Computed values

Task: estimate the PET-MAD-S 1.6 (machine-learned potential) result for Pb3SSeTe (P3m1).
Answer: Voigt–Reuss–Hill shear modulus 23.36 GPa, E_VRH 60.08 GPa, C11 76.74 GPa, C12 26.60 GPa, C13 37.42 GPa and C33 64.84 GPa

Task: estimate the HSEsol result for a sheet of HfVS4.
Answer: magnetization M 0.2 μ_B/atom

Task: estimate the PBE result for the (110) Fe2CoNi surface (Pmmm) (d_slab = 4.1 Å).
Answer: E_surf 2.0 J/m²

Task: estimate the PBE result for an O-on-N substitution in delta-TiN (site fraction 1/16).
Answer: a 4.254 Å, average distance from the dopant site to its 6 nearest neighbors 2.227 Å and volumetric strain based on volume per atom 0.380 %